Calculated properties

With r2SCAN, we obtain for Tb4CoAg in F-43m a bulk modulus of 62 GPa.